DFT results

amorphous SiO2 with 4.1 OH per nm², band of the bend of OH bonded to Si (mixed with the Si-O stretch of OH bonded to Si; motion of the slab's own bonds; the lower in wavenumber of 2 such; one mode per cell) at the reacting site before the step O-H* + SiH2I2 → O-SiH2I* + HI, 1.5 nm² cell
functional: r2SCAN+rVV10
remark: not checked against measurements; one small patch, and a learned potential made the glass; less sure, as it couples to atoms that were held
IIR per cell (E ⊥ surface): 20 km/mol

(110)-oriented silicon with hydrogen surface termination outside the reaction site, band of the rock of SiH2 bonded to C and Si (mixed with the motion of the slab's own bonds; one mode per cell) at the reacting site before the step SiH2CH3* → SiH* + CH4(g) (at two bonded surface atoms (Si-SiH2CH3 and Si-H)), 1.3 nm² per periodic cell
functional: GGA-PBEsol
remark: not checked against measurements; less sure, as it couples to atoms that were held
IIR per cell (E ⊥ surface): 0.0 km/mol